Calculated properties

Task: estimate the HSE06 result for Cu2CdP8 in P1.
Answer: computed band gap Eg 1.25 eV

Q: What does DD-r²SCANH give for KBO2 in R-3c?
A: The computed band gap Eg is 8.58 eV.

Task: estimate the r²SCAN result for CaAgTiNbO6 in R3.
Answer: ΔHf -2.75 eV atom⁻¹

Task: estimate the r²SCAN result for Li4O(O2) in P-6m2.
Answer: density 2.25 g cm⁻³, energy above the convex hull of competing phases 100 meV/atom and crystal binding energy relative to isolated atoms 3.73 eV atom⁻¹

Q: What does r²SCAN give for BaPbMg3F10 in C2/m?
A: The ΔHf is -3.65 eV atom⁻¹.

Task: estimate the r²SCAN+D4 result for Ge3Si2As in R-3m.
Answer: density 4.40 g cm⁻³ and energy above the convex hull of competing phases 45 meV/atom

Task: estimate the r²SCAN+U result for BaPbFeNbO6 in Aem2.
Answer: net magnetic moment μ 0.00 Bohr magnetons per atom

Q: What does r²SCAN+rVV10 give for HfSn2S4 in C2/m?
A: The density is 4.81 g cm⁻³, the energy above the convex hull of competing phases is 33 meV/atom and the crystal binding energy relative to isolated atoms is 4.75 eV atom⁻¹.

Q: What does r²SCAN+U give for BiMnO(PO4) in P-1?
A: The maximum local moment m_max is 4.21 μB, the magnetic polarization J is 0.00 T and the energy advantage of parallel spin alignment over the best alternative arrangement is -2.4 meV per magnetic atom.

Q: What does r²SCAN give for AuZn2 in Pnma?
A: The ΔHf is -0.20 eV atom⁻¹.

Q: What does HSEsol give for SnGe3S4 in R3?
A: The average volume per atom is 22.9 Å3/atom.

Task: estimate the r²SCAN result for DyInO3 in R-3.
Answer: rigidity modulus 62 GPa and elastic modulus 166 GPa

Task: estimate the r²SCAN result for CaGaC3 in R-3m.
Answer: net magnetic moment μ 0.00 Bohr magnetons per atom

Q: What does vdW-DF3-opt2 give for PbSn2As2 in R-3m?
A: The computed band gap Eg is 0.00 eV.

Q: What does r²SCAN give for LaAlO3 in I4/mcm?
A: The net magnetic moment μ is 0.00 Bohr magnetons per atom.

Task: estimate the r²SCAN result for Ca2LaTaO6 in P-1.
Answer: compression modulus 141 GPa